When Si-site N in monoclinic BaRh<sub>2</sub>Si<sub>9</sub> (barium rhodium silicide) in C2/c, monoclinic (Wyckoff site 8f, x = 0.0, y = 0.34, z = 0.52, optimal growth conditions for forming this defect) is calculated with r2SCAN with HSE06 band edges, the defect formation energy at the valence band maximum (q = -1) is 3.27 eV.
We ran r2SCAN with HSE06 band edges on Al-site Mg in 2H delafossite copper aluminum oxide (growth conditions most conducive to defect formation) (remark: further charges may be stable) and found that its defect formation energy at the valence band maximum (q = -1) is 1.31 eV.